| Formula | Symmetry | Method | Result |
|---|---|---|---|
| Li₃Pm₂DySe₆ | C2/m | r2SCAN | nearest neighbours (Li–Se) 2.83 Å; nearest neighbours (Dy–Se) 2.86 Å; nearest neighbours (Pm–Se) 2.93 Å |
| Ba₃UO₆ | P2₁/c | r2SCAN | nearest neighbours (U–O) 2.08 Å; nearest neighbours (Ba–O) 2.61 Å |
| GaTaO4 | C2/m | r2SCAN | nearest neighbours (Ta–O) 1.81 Å; nearest neighbours (Ga–O) 1.87 Å |
| Sr2PtRhO6 | C2/m | r2SCAN | nearest neighbours (Rh–O) 1.99 Å; nearest neighbours (Pt–O) 2.03 Å; nearest neighbours (Sr–O) 2.39 Å |
| Ba₂CaAlGe₂ | Ibam | r2SCAN | nearest neighbours (Al–Ge) 2.68 Å; nearest neighbours (Ca–Ge) 2.98 Å; nearest neighbours (Ba–Ge) 3.31 Å |
| Ba₃GdRe₂O₉ | P6₃/mmc | r2SCAN | nearest neighbours (Re–O) 1.94 Å; nearest neighbours (Gd–O) 2.26 Å; nearest neighbours (Ba–O) 2.79 Å |
| C₁₆H₁₀F₂N₂ | P2₁/c | r²SCAN+rVV10 | nearest neighbours (C–H) 1.08 Å; nearest neighbours (C–N) 1.32 Å; nearest neighbours (C–F) 1.36 Å; nearest neighbours (C–C) 1.38 Å |
| TlZnCrF₆ | P312 | r²SCAN+U | nearest neighbours (Cr–F) 1.92 Å; nearest neighbours (Zn–F) 2.04 Å; nearest neighbours (Tl–F) 2.78 Å |